## erbium ruthenium silicide ErRu2Si2 [I4/mmm]
DFT-HSE06 results
theoretical bandgap: 0.00 eV